Formula, Case, Method, Remark, Activation energy (E_a) relative to the adsorbed reactant state [eV], Activation energy of the reverse reaction from the separately adsorbed products [eV]
the reaction HCOOH* → COOH* + H* on Mo(321) precovered with 3.0 (CH3)3CN per nm², 1.67 nm² cell, optB88-vdW//rev-vdW-DF2, the same calculation in rev-vdW-DF2 missed its lab check on clean surfaces' barriers; the layer rearranges into a lower form than its reference; the layer has a lower arrangement that the search missed; counts from the reactant's rearranged layer; the search may have missed a lower arrangement of the layer, 0.27, 0.96